Computed values

At the revPBE level, the (001) surface of Mo2C in Pbcn (10.4 Å film) shows a DOS within ~0.2 eV of EF of 0.737 states/eV per atom.

According to HSE, Mo2V2SeTe7 in No. 156 has a largest local spin magnetic moment μ_spin of 1.376 μB.

At the PBE+D3(BJ) level, a sheet of SnCuO2 in P4mm (1 layer) shows a cleavage energy of 0.38 J m-2.

According to rigid-ion Morse (force field), Sn3SiO8 in No. 71 has an average volume per atom of 11.1 Å³/atom.